DFT results

According to r2SCAN meta-GGA, orthorhombic Mn-Fe-Pd-Ni compound MnFe3Pd3Ni in Pmm2 (biaxially strained by +1.6% in the (001) plane) (remark: doubtful: the average over energy may be far from the value at the Fermi level itself, and can even change the other way) has a density of states within about 0.2 eV of the Fermi level of 0.599 states/eV per atom.

According to r2SCAN-L, Pt2Si3 in P63/mmc has a density of states within about 0.2 eV of the Fermi level of 0.300 states/eV per atom.

At the HSE06 hybrid DFT level, trigonal Ga4NP2As in P3m1 (under 7.5 GPa pressure) shows a density of states within about 0.2 eV of the Fermi level of 0.029 states/eV per atom.

According to optB86b-vdW, cubic rhenium silicide (Re3Si) in Fm-3m has a density of states within about 0.2 eV of the Fermi level of 0.832 states/eV per atom, a mean Fermi velocity of 3.774 10⁵ m/s, a shear modulus (Hill average) of 42.90 GPa, a Young's modulus (Hill average) of 123.2 GPa, an elastic constant C11 of 380.1 GPa and an elastic constant C12 of 292.9 GPa.

According to TM, tetragonal Ti-Co-Pt compound TiCo5Pt4 in P4/mmm has a density of states within about 0.2 eV of the Fermi level of 0.967 states/eV per atom, a spin polarisation near the Fermi level of -64.21 % and a largest spin moment on one atom of 1.961 μB.

At the r2SCAN+rVV10 level, monoclinic molybdenum platinum telluride (MoPt2Te6) in C2/m shows a density of states within about 0.2 eV of the Fermi level of 0.271 states/eV per atom, a spin polarisation near the Fermi level of 26.89 % and a largest spin moment on one atom of 2.273 μB.

At the N12 level, tetragonal Y-Sc-Ga compound YScGa6 in P4/mmm shows a density of states within about 0.2 eV of the Fermi level of 0.399 states/eV per atom.

At the MS-B86bl level, tetragonal Co-Ag-Al compound Co4AgAl5 in P4/mmm (remark: doubtful) shows a density of states within about 0.2 eV of the Fermi level of 0.445 states/eV per atom.

At the DFT (PBEsol) level, cubic barium gold aluminum hydride (BaAuAlH6) in F-43m shows a density of states within about 0.2 eV of the Fermi level of 0.130 states/eV per atom.

At the PBEsol+SOC level, hexagonal Hf-Sn compound Hf3Sn in P63/mmc shows a density of states within about 0.2 eV of the Fermi level of 0.755 states/eV per atom.

At the r2SCAN meta-GGA level, orthorhombic Ta-V-Ni compound TaV3Ni4 in Pmm2 shows a density of states within about 0.2 eV of the Fermi level of 0.712 states/eV per atom.

According to rev-vdW-DF2, CrTe3 in P21/m has a density of states within about 0.2 eV of the Fermi level of 0.474 states/eV per atom, a spin polarisation near the Fermi level of 18.61 % and a largest spin moment on one atom of 2.219 μB.

According to r2SCAN meta-GGA, tetragonal Rh-Co-Ag-Cu compound RhCo3Ag3Cu in P-4m2 (biaxially strained by -0.75% in the (110) plane) has a density of states within about 0.2 eV of the Fermi level of 0.772 states/eV per atom, a spin polarisation near the Fermi level of -66.39 % and a largest spin moment on one atom of 2.061 μB.

According to optB86b-vdW, orthorhombic palladium platinum germanide (Pd2Pt4Ge3) in Amm2 has a density of states within about 0.2 eV of the Fermi level of 0.236 states/eV per atom.

At the DFT (PBEsol) level, hexagonal Sr-Ag-Zn compound SrAg4Zn in P-6m2 (biaxially strained by +1% in the (0001) plane) (remark: doubtful) shows a density of states within about 0.2 eV of the Fermi level of 0.447 states/eV per atom.

At the DFT-LDA level, tetragonal U-Cu-In compound U2Cu2In in P4/mbm (remark: not the ground state) shows a density of states within about 0.2 eV of the Fermi level of 2.098 states/eV per atom, a spin polarisation near the Fermi level of 55.90 % and a largest spin moment on one atom of 1.953 μB.